Calculated properties

Heusler HfPd2Al (Fm-3m) by MGGAC => density of states within about 0.2 eV of the Fermi level 0.572 states/eV per atom, mean Fermi velocity 4.620 10⁵ m/s
Mn4Al3, slab cut parallel to the (001) plane, ~10 Å thick ({100} of the parent cubic lattice), outermost Al replaced by Ga by TASK => magnetic moment 1.83 μB/atom
WRu3CoSi5 (P4mm) by HISS => density of states within about 0.4 eV of the Fermi level 0.320 states/eV per atom
(11-20)-oriented PbSnTe2 surface (R3m), slab thickness = 8.8 Å by DFT (LDA) => electron affinity 3.97 eV
CaMgYZn, slab cut parallel to the (110) plane, roughly 10 Å in thickness, outermost Ca sites occupied by Sc by optB88-vdW (remark: doubtful) => density of states within about 0.2 eV of the Fermi level 1.139 states/eV per atom
MgAg2Sn (P4/mmm), neutral tin on the silver site (Sn_Ag), 32-site supercell, all Δμ = 0 relative to the elemental phases by DFT-r2SCAN => formation energy 0.79 eV
(100)-oriented La5CoAu2 surface (Pbam), slab thickness = 9.0 Å by DFT-r2SCAN => density of states within about 0.2 eV of the Fermi level 1.060 states/eV per atom
CsKCdSn (Amm2), neutral potassium-site vacancy (V_K), simulation box of 32 atoms by DFT-PBEsol (remark: doubtful: the moment doesn't fit the electron count, so bands are partly filled on this k-mesh) => net spin moment of the cell 0.794 μB, largest spin moment on one atom 0.058 μB